First-principles data

| Compound | Case | Functional | Remark | Reaction enthalpy at 298 K [eV] |
|---|---|---|---|---|
| reaction RhCp(CO)2(g) + 23/12 O2(g) → Rh(s) + 2/3 CpH(g) + 5/3 CO2(g) + 2 CO(g) + 1/2 H2O(g) | - | ωB97M-V with measured sublimation enthalpies | this method missed its lab check | -8.05 |
| overall reaction MoBr$_4$(g) + (4/3) SiH$_3$CH$_3$(g) = Mo(s) + (4/3) SiBr$_3$CH$_3$(g) + 2 H$_2$(g) | - | ωB97M-V with measured sublimation enthalpies | this method missed its lab check | -3.64 |
| reaction Ru(cymene)(chd)(g) + 5/2 CH3OH(g) → Ru(s) + 8 C2H4(g) + 5/2 CO(g) | chd: 1,3-cyclohexadiene, cymene: p-cymene | ωB97M-V with measured sublimation enthalpies | this method missed its lab check | 5.07 |
| the reaction Ir(CH2CHCH2)3(g) → Ir(s) + 3 CH2CCH2(g) + 3/2 H2(g) | - | ωB97M(2) with measured sublimation enthalpies | the same calculation in ωB97M-V missed its lab check | 4.23 |
| the reaction 2 Ta(CH3O)5(g) + 11 [Al(CH3)2Cl]2(g) → Ta2Al(s) + 10 Al(CH3O)(CH3)2(g) + 11 Al(CH3)Cl2(g) + 13 CH3(g) | - | ωB97M-V with measured sublimation enthalpies and rev-vdW-DF2's formation energy of the solid | this method missed its lab check | 36.86 |
| reaction Nb(CH3)3Cl2(g) + 19/2 SiHCl3(g) → NbSi2(s) + 3 SiCl3CH3(g) + 9/2 SiCl4(g) + 3 H2(g) + 7/2 HCl(g) | - | CCSD(T) with measured sublimation enthalpies and rev-vdW-DF2's formation energy of the solid | - | -2.56 |